First-principles data

wurtzite AlN (P63mc), Mg on Al's site next to interstitial H, net spin 1 μB at charge +1 and 0 μB at charge 0
functional: HSE06 + one-dimensional multiphonon theory
remark: such values missed their lab check badly, and real capture can be far faster
direct multiphonon capture cross-section at 300 K (hole capture at charge 0): 4.3e-15 cm²
direct multiphonon capture cross-section at 150 K (hole capture at charge 0): 3.9e-15 cm²
direct multiphonon capture cross-section at 450 K (hole capture at charge 0): 5.7e-15 cm²
direct multiphonon capture coefficient at 300 K (hole capture at charge 0): 4e-08 cm³/s
activation energy of the capture cross-section near 300 K (hole capture at charge 0): 0.02 eV

monoclinic ZrO2 (P2_1/c), carbon substitutional on oxygen, 4-fold Zr-coordinated O site, mean distance 2.21 Å, total magnetic moment 1 μB for q = +1 and 0 μB for q = 0, metastable configuration for q = +1
functional: r2SCAN + one-dimensional multiphonon theory with HSE06 coupling
remark: one charge is never the lowest (negative U); the host also self-traps holes; depends on where the coupling is taken; such values missed their lab check badly, and real capture can be far faster
direct multiphonon capture cross-section at 300 K (hole capture at charge 0): 6.5e-20 cm²

3C-SiC (F-43m), W on Si's site, net spin 1 μB at charge +1 and 2 μB at charge 0
functional: HSE06 + one-dimensional multiphonon theory
remark: other routes probably dominate; such values missed their lab check badly, and real capture can be far faster
direct multiphonon capture cross-section at 300 K (electron capture at charge +1): 3e-19 cm²
direct multiphonon capture cross-section at 150 K (electron capture at charge +1): 5.9e-19 cm²
direct multiphonon capture cross-section at 450 K (electron capture at charge +1): 2.1e-19 cm²
direct multiphonon capture coefficient at 300 K (electron capture at charge +1): 6.2e-12 cm³/s
activation energy of the capture cross-section near 300 K (electron capture at charge +1): -0.02 eV

HfZrO4 (Pc), vacancy of Hf, net spin 1 μB at charge -3 and 0 μB at charge -4
functional: r2SCAN + one-dimensional multiphonon theory with HSE06 coupling
remark: one charge is never the lowest (negative U); the carrier changes its orbital on the way; the host also self-traps holes; from an extrapolated curve; near or past the s-wave limit, so it only shows fast capture; such values missed their lab check badly, and real capture can be far faster
direct multiphonon capture cross-section at 300 K (hole capture at charge -4): 4.2e-14 cm²

wurtzite ZnO (P6_3mc), indium-vacancy pair (In_{Zn}–Va_{Zn}), total magnetic moment 2 μB for q = +1 and 1 μB for q = 0
functional: r2SCAN + one-dimensional multiphonon theory with HSE06 coupling
remark: one charge would lose its carrier to a band; depends on the cell's size; from an extrapolated curve; other routes probably dominate; such values missed their lab check badly, and real capture can be far faster
direct multiphonon capture cross-section at 300 K (electron capture at charge +1): 5.9e-24 cm²

alpha-GaN, lithium-oxygen pair (Li_{Ga}–O_{N}), total magnetic moment 2 μB for q = +1 and 1 μB for q = 0
functional: DD-r2SCAN + one-dimensional multiphonon theory with HSE06 coupling
remark: the carrier changes its orbital on the way; from an extrapolated curve; such values missed their lab check badly, and real capture can be far faster
direct multiphonon capture cross-section at 300 K (hole capture at charge 0): 2.2e-15 cm²

α-Al2O3, yttrium-vacancy pair (Y_{Al}–Va_{O}), spin-polarized, total moment 0 μB at charge state +2 and 1 μB at charge state +1, not the lowest-energy structure but a metastable one at charge state +1
functional: r2SCAN + one-dimensional multiphonon theory with HSE06 coupling
remark: such values missed their lab check badly, and real capture can be far faster
direct multiphonon capture cross-section at 300 K (hole capture at charge +1): 5.1e-23 cm²

diamond cubic Si (Fd-3m), Au on Si's site next to interstitial O, net spin 1 μB at charge 0 and 0 μB at charge -1
functional: HISS + one-dimensional multiphonon theory with HSE06 coupling
remark: other routes probably dominate; such values missed their lab check badly, and real capture can be far faster
direct multiphonon capture cross-section at 300 K (electron capture at charge 0): 1e-20 cm²